Calculated properties

When Ta(HF)NF3 adsorbed on N-terminated ε-TaN(10-11) is calculated with r²SCAN+rVV10//rev-vdW-DF2 (remark: the same calculation in rev-vdW-DF2 missed its lab check; some starts fell apart, so it may be short-lived), the formation energy (against Ta(s), HF(g), NH3(g) and H2(g)) is -7.98 eV.

We ran RPBE on Co in P63/mmc (under a constant hydrostatic tension of 2 GPa, in tension along [2-1-10], other stresses relaxed, stress and strain counted from the hydrostatic state) (remark: not checked against measurements; the functionals may not fail in the same way) and found that its ideal tensile strength (first peak of the true stress) is 8.47 GPa and its engineering tensile strain at the peak stress is 6.8 %.

We ran PBE0-D3(BJ)//ωB97X-D3(BJ) on the gas-phase dissociation SeHI → SeI + H (remark: not checked against measurements) and found that its bond dissociation energy at 0 K is 2.84 eV.

When benzoic acid adsorbed on amorphous Si3N4 with 4.3×10¹⁴ cm⁻² NH2 and 4.3×10¹⁴ cm⁻² NH (lateral cell area 1.16 nm², under 10 Pa of gas) is calculated with transition-state theory on HSE06-D3(BJ)//r²SCAN+rVV10 (remark: not checked against measurements; one patch of a glass that a learned potential made; the slab has a lower form), the log10 of the equilibrium fractional coverage by the intact molecule, ignoring reactions (250 °C) is -2.5.

When a substitutional Fe impurity at the Al site in sapphire (alumina) (charge -2, spin 3/2, about C3 symmetry, nucleus: Al with 6 O at 1.80 to 2.09 Å, 2.76 Å from the atom with the most spin, mean of 3 alike) is calculated with DD-PBE0 on HSE06 geometries (remark: the isotropic part lacks core polarization), the isotropic ²⁷Al hyperfine coupling a is -0.64 MHz and the axial ²⁷Al hyperfine coupling b (A∥ = a + 2b) is 0.89 MHz.

When a substitutional Zr impurity at the Cd site in wurtzite cadmium sulfide in P63mc, #186 is calculated with HSE06, the emission width at 300 K (hole capture at charge +1) is 0.36 eV.

When the exit-channel complex of the gas-phase RhCl3 + AlH3 → RhHCl2 + AlH2Cl ligand exchange (spin multiplicity 1) is calculated with ωB97X-D3(BJ), the Al-Cl distance (bond that the reaction forms) is 2.10 Å and the Al-Cl Mayer bond order (bond that the reaction forms) is 1.19.

We ran HSE06 on r²SCAN geometries on interstitial copper at an intrinsic stacking fault on the (111) plane of cubic aluminum arsenide in F-43m, #216 (charge state +1) (remark: not checked against measurements) and found that its segregation energy (on the lowest site in the fault, negative if bound, from the side of the polar fault on which the guest's energy is lower) is 0.164 eV and its segregation energy (on the lowest site near the fault, negative if bound, from the side of the polar fault on which the guest's energy is lower) is -0.006 eV.

We ran HSE06 ΔSCF on r²SCAN+rVV10 geometries on a Ta atom (in C10H31N5Ta; bonded to 5 N, and to O of the surface) of reacted Ta(NMe2)5 (turned into C10H31N5Ta (with H from the slab, on Hf and O)) on hydroxylated monoclinic HfO2(-111) surface (2.3 terminal OH/nm², 2.3 bridging OH/nm²) (θ = 0.76 nm⁻²) (remark: not checked against measurements; other products may be lower; less sure for a transition metal in a compound) and found that its core-level Ta 4f7/2 binding-energy shift (relative to Ta bonded to 5 N in gaseous Ta(NMe2)5) is 0.19 eV.

When a near-interface V_O at Si(001)/SiO2, interface model 3 (d = 2.7 Å from interface 1 into a-SiO2, local coordination 2 × Si) is calculated with HSE06 (remark: one site in one model; shallow levels aren't counted), the stable charge across the gap of Si is 0.00 e.

We ran ωB97M-V//ωB97X-D3(BJ) on the gas-phase dissociative electron attachment e⁻ + SnCl3(dmae) → SnCl2(dmae)⁻ + Cl (dmae: 2-dimethylaminoethoxo) (remark: not checked against measurements) and found that its thermochemical threshold energy at 0 K is 0.56 eV.

We ran r²SCAN on r²SCAN+rVV10 geometries on Mg_Ti–V_O at the 180° (100) DW in t-BaTiO3 (with a and b clamped to SrTiO3, charge 0, defect at (0.5, 0.5, 0.5) and (0.5, 0.5, 0) of the non-polar parent's cell, one defect per 65 Å² of wall) (remark: not checked against measurements; the defect partly reverses its neighbours) and found that its binding energy to the wall (positive if they attract) is 0.028 eV and its size of its energy difference between the two domains is 0.032 eV.

When a pair made of a substitutional Sc impurity at the Si site and the C self-interstitial in 4H-silicon carbide in P63mc, #186 (4H polytype, charge -2, Cs symmetry, local vibrational mode: the 2nd highest of 3, mainly a stretch of Si-C) is calculated with r2SCAN, the isotope shift of the harmonic wavenumber (¹³C in place of ¹²C at the defect's C) is -16.1 cm-1 and the isotope shift of the harmonic wavenumber (¹³C in place of ¹²C at a C 1.38 Å from the defect's C) is -15.8 cm-1.

We ran ωB97X-D3(BJ) on gaseous GeF2I2 (name: difluorodiiodogermane) and found that its Hirshfeld charge on the Ge atom is 0.45 e, its Hirshfeld charge on each F atom is -0.22 e and its Hirshfeld charge on each I atom is 0.00 e.

When the H-decorated N dangling bond at an Si–N–Si site close to the Si2N2O-on-Si(001) interface (0.4 Å deep in a-Si2N2O, measured from interface 1) is calculated with r2SCAN (remark: one site in one model; a lower structure may be missing; not checked against measurements), the binding energy (positive if bound) relative to a free H atom (charge +1 before and after) is 2.05 eV and the binding energy (positive if bound) relative to a free H atom (Fermi level at the VBM of Si) is 2.70 eV.

When MoCl5 adsorbed on Mo(321) already carrying 10.8 H adatoms per square nanometre (1.11 nm² surface supercell) is calculated with RPBE//rev-vdW-DF2 (remark: the same calculation in rev-vdW-DF2 missed its lab check on clean surfaces; the layer rearranges into a higher form than its reference, and a lower one may exist; it may split as it lands), the adsorption energy (negative if bound) is -2.62 eV.

When the reaction Ti(N(CH3)2)2* + H* → Ti(N(CH3)2)* + HN(CH3)2* on N/Ti-terminated TiN(100) is calculated with harmonic transition-state theory on RPBE//rev-vdW-DF2 (remark: the saddle is only one stage's, and another may be higher; DFT didn't follow the whole path), the log10 of the forward rate constant in s⁻¹ (200 °C, per site at unit coverages) is -3.2, the log10 of the forward rate constant in s⁻¹ (300 °C, per site at unit coverages) is -0.2, the log10 of the forward rate constant in s⁻¹ (400 °C, per site at unit coverages) is 1.8 and the log10 of the backward rate constant in s⁻¹ (300 °C, per site at unit coverages) is 9.2.

We ran TASK on missing O atom near the interface of amorphous Al2O3 with amorphous InGaZnO4 (0.7 Å deep in a-InGaZnO4, measured from interface 2) (remark: one site in one model; one charge is only metastable; the glass itself may hold the carrier; a lower structure may be missing; the same calculation in HSE06 missed its lab check) and found that its transition level above valence band of amorphous InGaZnO4 (+2/+1) is 3.36 eV.

We ran PBEsol + non-self-consistent spin-orbit coupling on rescaled r²SCAN geometries on a free-standing 0.44 nm thick (11-20) film of WC in P-6m2 (3 atomic layers, 300 K, current along [0001]) (remark: not checked against measurements; functionals differ widely on its moments) and found that its ballistic conductance per width (Fermi level shifted by -0.2 eV) is 5.78 G₀/nm, its ballistic conductance per width (Fermi level shifted by -0.1 eV) is 6.16 G₀/nm, its ballistic conductance per width (Fermi level shifted by +0.1 eV) is 5.95 G₀/nm and its ballistic conductance per width (Fermi level shifted by +0.2 eV) is 6.07 G₀/nm.

When the band of the Al-N stretch of NH2 bonded to Al and Hf (one mode per cell) at the reacting site after the step N-H* + Hf(NEtMe)4 → N-Hf(NEtMe)3* + HNEtMe on (NH2 + H)/AlN(10-10) at full coverage (one NH2 atop each surface Al, one H atop each surface N) (0.9 nm² supercell) is calculated with rev-vdW-DF2 (remark: the product may have lower forms), the harmonic wavenumber is 654 cm-1.

We ran harmonic transition-state theory on rev-vdW-DF2 on the elementary step SiFN(CH3)2* + * → SiN(CH3)2* + F* on tetragonal MoSi2(112) with Si termination (remark: this method missed its lab check on barriers) and found that its log10 of the backward rate constant in s⁻¹ (300 °C, per site at unit coverages) is 4.6.

When the reaction CH2C(CH2)CCH* → CH2C(CH)CCH* + H* on Ru/Si-terminated CsCl-type RuSi(110) is calculated with harmonic transition-state theory on rev-vdW-DF2 (remark: this method missed its lab check on barriers), the log10 of the forward rate constant in s⁻¹ (200 °C) is 6.7, the log10 of the forward rate constant in s⁻¹ (300 °C) is 8.0, the log10 of the forward rate constant in s⁻¹ (400 °C) is 8.9 and the log10 of the backward rate constant in s⁻¹ (300 °C, per site at unit coverages) is 9.5.

When Pca21-phase ZrO2 doped with 6.25% La and 3.12% Ge (cation-site basis) and containing 1.56% compensating O vacancies (O-site basis) (stress-free, one SQS (Zr29La2GeO63), homogeneous switching, polar layers become spacers and spacers become polar) is calculated with HSE06 on r²SCAN+rVV10 geometries (remark: not checked against measurements; includes an atom's hop to another site), the switching barrier is 23.9 meV per formula unit.

When B at an interstitial site in bixbyite scandium oxide (in the most stable geometry along its diffusion pathway) is calculated with PBEsol (remark: a rival form or path lies close; not checked against measurements), the relaxation volume (charge +3, Fermi level at the valence band top) is 11.7 Å³ and the relaxation volume (charge +3, Fermi level at the conduction band bottom) is 14.6 Å³.